Computed values

Ge3As2Sb [C2/m] by r2SCAN+D3(BJ) => formation energy per atom 0.00 eV per atom
Mo5TaTi [Fmm2] by PBEsol+DMFT => largest paramagnetic-state d-shell local moment at long times 0.196 μ_B, max. d-shell μ_inst 1.760 μ_B, m*/m_band 1.120
PtU [Cmcm], (001) in-plane biaxial strain of +1.2% by PBEsol => perpendicular strain ε⊥ along the (001) normal -1.755 %
CsCl-type CoSi [Pm-3m], uniaxial [001] strain of +0.8% by N12 => mean density of states in a window of roughly ±0.2 eV centred on EF 0.917 states/eV per atom, mean carrier speed at the Fermi energy 2.595 10⁵ m/s, degree of spin polarisation around EF -51.30 %, maximum local spin moment 0.456 μ_B, E_strained − E_unstrained -0.407 meV atom⁻¹, σ_uniaxial (tensile > 0) -0.819 GPa